* orthorhombic ZrLaNO2 (space group Pnma), carbon replacing nitrogen, 1 in 8: DFT-PBEsol (remark: doubtful) net spin moment of the cell 0.272 μB, largest spin moment on one atom 0.113 μB
* tetragonal Sn4Sr3Sb (space group I4/mcm), lanthanum replacing strontium (11-fold site), 1 in 12: r²SCAN+SOC density of states within about 0.4 eV of the Fermi level 0.405 states/eV per atom
* orthorhombic ZnZr2Si (space group Amm2), neutral missing zirconium atom (next to 3 Si and 4 Zn), 28-atom cell: DFT-HSE06 density of states within about 0.4 eV of the Fermi level 0.501 states/eV per atom
* monoclinic Zn3CdMg2O6 (space group Pm): GW (G0W0@r²SCAN) calculated widest gap near the Fermi level 2.616 eV, calculated gap between filled and empty levels 2.616 eV
* orthorhombic VMoW2Se8 (space group Pmm2), neutral missing tungsten atom (site 2 of 2), 24-atom cell, from the pure elements: rev-vdW-DF2 formation energy 4.5 eV
* Ba4Ag3Ga (space group Pmm2), neutral Ba vacancy (next to 6 Ag and 1 Ga), 32-atom cell: MS-B86bl density of states within about 0.4 eV of the Fermi level 0.767 states/eV per atom
* In2Ga2AsSb3 (space group P3m1), Se substituting for As, 1 in 4: r²SCAN+D3(BJ) calculated gap between filled and empty levels 0.000 eV
* 4H-Ge (space group P63/mmc), Pd substituting for Ge (site 2 of 2), 1 in 32: DFT-HSE06 calculated gap between filled and empty levels 0.000 eV
* AgZnVO4 (space group I-4), (100) surface, 5.1 Å film: PBEsol+U ionization energy 6.6 eV
* rhombohedral AlY3O6 (space group R-3), neutral missing yttrium atom, 40-atom cell: r²SCAN+D3(BJ) net spin moment of the cell 3 μB, largest spin moment on one atom 0.543 μB
* hexagonal Zn3Mg5 (space group P6_3/mcm), tin replacing magnesium (8-fold site), 1 in 20: DFT-PBEsol substitution energy 0.1 eV
* monoclinic SiSSe (space group P2_1/c): HSE12 calculated band gap 4.2 eV
* Pd3AuSb8 (space group R-3), (0001) surface, 7.5 Å film: DFT-r2SCAN density of states within about 0.2 eV of the Fermi level 0.589 states/eV per atom
* rhombohedral Ga2PdSr (space group R-3m), (11-20) surface, 4.3 Å film: DFT-r2SCAN density of states within about 0.2 eV of the Fermi level 0.533 states/eV per atom
* trigonal CuAg8 (space group P-3m1), neutral copper antisite on the silver site (site 4 of 4), 36-atom cell: DFT-r2SCAN density of states within about 0.4 eV of the Fermi level 0.255 states/eV per atom
* orthorhombic VWNb2S8 (space group Pmm2), neutral missing niobium atom (site 2 of 2), 24-atom cell: rVV10 largest spin moment on one atom 0.198 μB